{"compound": "Ru(0001) (clean surface)", "system": "surface Ru atom (bonded to 9 Ru, and to S of the adsorbate; 0.1 Å above the adsorbate-free surface's top heavy atom) beside intact adsorbed SO2, 0.99 nm⁻² coverage", "method": "r²SCAN on r²SCAN+rVV10 geometries", "ground-state Bader charge of Ru [e]": -0.01, "Bader charge of Ru with the core hole (hole charge included) [e]": -0.30}